Computed values

According to PBEsol+DMFT, Fe2GePY (I4mm, no. 107) has a largest persistent d-electron local moment in the paramagnet of 0.241 μB and an instantaneous d-shell moment (maximum over sites) of 1.694 μB.
At the PBEsol+DMFT level, the (001) facet of RuTa2 (I4/mmm, no. 139) (film 4.8 angstroms in thickness) shows a largest persistent d-electron local moment in the paramagnet of 0.060 μB, an instantaneous d-shell moment (maximum over sites) of 1.494 μB and a mass enhancement factor of 1.037.
According to PBEsol+DMFT, HfN5VZr3 (I4mm, no. 107) (remark: not the ground state) has a largest persistent d-electron local moment in the paramagnet of 2.267 μB and an instantaneous d-shell moment (maximum over sites) of 2.588 μB.
According to PBEsol+DMFT, the (001) facet of Al3Fe2 (I4/mmm, no. 139) (film 7.1 angstroms in thickness) has a largest persistent d-electron local moment in the paramagnet of 0.257 μB, an instantaneous d-shell moment (maximum over sites) of 1.626 μB and a mass enhancement factor of 1.419.
At the PBEsol+DMFT level, neutral zinc on the lanthanum site (Zn_La) in La2MnNZn (P4/mmm, no. 123) (30 atoms/cell) shows a largest persistent d-electron local moment in the paramagnet of 3.481 μB and an instantaneous d-shell moment (maximum over sites) of 3.664 μB.
At the PBEsol+DMFT level, neutral calcium on the cobalt site (Ca_Co) in škáchaite (C2CaCoO6) (40 atoms/cell) shows a largest persistent d-electron local moment in the paramagnet of 2.868 μB and an instantaneous d-shell moment (maximum over sites) of 2.892 μB.
According to PBEsol+DMFT, molybdenum-site bismuth (Bi_Mo) in CGaMo2 MAX phase (P63/mmc, no. 194) (1/16 substitution) has a largest persistent d-electron local moment in the paramagnet of 0.142 μB and an instantaneous d-shell moment (maximum over sites) of 1.762 μB.
According to PBEsol+DMFT, vanadium-site manganese (Mn_V) in tetragonal spinel O4V2Zn (1/8 substitution) has a largest persistent d-electron local moment in the paramagnet of 4.681 μB and an instantaneous d-shell moment (maximum over sites) of 4.716 μB.
According to PBEsol+DMFT, the (10-10) facet of C14 TiZn2 (film 4.3 angstroms in thickness) has a largest persistent d-electron local moment in the paramagnet of 0.847 μB, an instantaneous d-shell moment (maximum over sites) of 1.914 μB and a mass enhancement factor of 1.677.
According to PBEsol+DMFT, the (100) facet of ordered Mn2Ga0.5Al0.5 (Cmmm, no. 65) (film 3.9 angstroms in thickness) (remark: doubtful: the result may owe much to the strain of another method's geometry) has a largest persistent d-electron local moment in the paramagnet of 3.323 μB and an instantaneous d-shell moment (maximum over sites) of 3.529 μB.
According to PBEsol+DMFT, Br2I4K2Nb (C2/m, no. 12) has a largest persistent d-electron local moment in the paramagnet of 0.988 μB and an instantaneous d-shell moment (maximum over sites) of 1.730 μB.
At the PBEsol+DMFT level, manganese(II) selenide (I-4m2, no. 119) shows a largest persistent d-electron local moment in the paramagnet of 4.746 μB and an instantaneous d-shell moment (maximum over sites) of 4.772 μB.
According to PBEsol+DMFT, Pt substituting for Ir in VIrAl2 (Fm-3m) (1 in 8) has a largest persistent d-electron local moment in the paramagnet of 2.710 μB and an instantaneous d-shell moment (maximum over sites) of 3.034 μB.
According to PBEsol+DMFT, a neutral chromium-site vacancy (V_Cr) in CrKSeTe (R3m, no. 160) (28 atoms/cell) has a largest persistent d-electron local moment in the paramagnet of 3.315 μB and an instantaneous d-shell moment (maximum over sites) of 3.528 μB.
According to PBEsol+DMFT, AgCuO4Sr2 (P4/mmm, no. 123) has a largest persistent d-electron local moment in the paramagnet of 0.010 μB, an instantaneous d-shell moment (maximum over sites) of 0.361 μB and a mass enhancement factor of 1.004.
According to PBEsol+DMFT, a neutral Ag interstitial in KAgRuF6 (P312) (27-atom cell) (remark: doubtful: the cells may be in different spin or electronic states, so their differences needn't come from the stated change) has a largest persistent d-electron local moment in the paramagnet of 0.961 μB and an instantaneous d-shell moment (maximum over sites) of 1.297 μB.
According to PBEsol+DMFT, Co7Fe3 (P-6m2, no. 187) has a largest persistent d-electron local moment in the paramagnet of 0.842 μB and an instantaneous d-shell moment (maximum over sites) of 2.004 μB.
At the PBEsol+DMFT level, neutral palladium on the gold site (Pd_Au) in AuO2Pd (P63/mmc, no. 194) (32 atoms/cell) shows a largest persistent d-electron local moment in the paramagnet of 0.631 μB and an instantaneous d-shell moment (maximum over sites) of 1.292 μB.
At the PBEsol+DMFT level, MnFe3 (I4/mmm) shows a largest persistent d-electron local moment in the paramagnet of 0.860 μB, an instantaneous d-shell moment (maximum over sites) of 2.230 μB and a mass enhancement factor of 1.968.
At the PBEsol+DMFT level, silicon-site germanium (Ge_Si) in CaFeMnSi2 (I-4m2, no. 119) (with 10% germanium) shows a largest persistent d-electron local moment in the paramagnet of 2.383 μB and an instantaneous d-shell moment (maximum over sites) of 2.857 μB.
At the PBEsol+DMFT level, MnNi2Ga3 (P4/mmm) shows a largest persistent d-electron local moment in the paramagnet of 2.874 μB and an instantaneous d-shell moment (maximum over sites) of 3.202 μB.
According to PBEsol+DMFT, Ni2Se3Sn (P-3m1, no. 164) has a largest persistent d-electron local moment in the paramagnet of 0.311 μB, an instantaneous d-shell moment (maximum over sites) of 1.091 μB and a mass enhancement factor of 1.312.
According to PBEsol+DMFT, molybdenum trichloride oxide (C2, no. 5) has a largest persistent d-electron local moment in the paramagnet of 0.867 μB and an instantaneous d-shell moment (maximum over sites) of 1.713 μB.
According to PBEsol+DMFT, CoNi2Pt (P4/mmm, no. 123) has a largest persistent d-electron local moment in the paramagnet of 1.378 μB and an instantaneous d-shell moment (maximum over sites) of 1.809 μB.
According to PBEsol+DMFT, Cr2Te6Ti (C2/m, no. 12) has a largest persistent d-electron local moment in the paramagnet of 3.196 μB and an instantaneous d-shell moment (maximum over sites) of 3.449 μB.
At the PBEsol+DMFT level, Ta2MoCo (P4/mmm) shows a largest persistent d-electron local moment in the paramagnet of 0.458 μB, an instantaneous d-shell moment (maximum over sites) of 1.682 μB and a mass enhancement factor of 1.423.
According to PBEsol+DMFT, the neutral manganese self-interstitial (Mn_i) in F4MnZn (Pnc2, no. 30) (24 atoms/cell) (remark: not the ground state) has a largest persistent d-electron local moment in the paramagnet of 4.923 μB and an instantaneous d-shell moment (maximum over sites) of 4.931 μB.
According to PBEsol+DMFT, sulfur-site selenium (Se_S) (site 1 of 4) in S8TiVZr2 (P-3m1, no. 164) (1/24 substitution) has a largest persistent d-electron local moment in the paramagnet of 0.986 μB and an instantaneous d-shell moment (maximum over sites) of 1.924 μB.
At the PBEsol+DMFT level, magnesium-site copper (Cu_Mg) in wolframite-type magnesium tungsten oxide (P2/c, no. 13) (with 12.5% copper) shows a largest persistent d-electron local moment in the paramagnet of 0.934 μB and an instantaneous d-shell moment (maximum over sites) of 0.983 μB.
According to PBEsol+DMFT, the (001) facet of Fe3Si4 (C2/m, no. 12) (film 8.9 angstroms in thickness) has a largest persistent d-electron local moment in the paramagnet of 1.090 μB, an instantaneous d-shell moment (maximum over sites) of 1.918 μB and a mass enhancement factor of 2.180.
At the PBEsol+DMFT level, the (010) facet of BaF8Mo2 (Immm, no. 71) (film 12.5 angstroms in thickness) (remark: not the ground state) shows a largest persistent d-electron local moment in the paramagnet of 2.884 μB and an instantaneous d-shell moment (maximum over sites) of 2.975 μB.
At the PBEsol+DMFT level, PtCuO2 (R-3m) shows a largest persistent d-electron local moment in the paramagnet of 0.513 μB, an instantaneous d-shell moment (maximum over sites) of 0.959 μB and a mass enhancement factor of 1.929.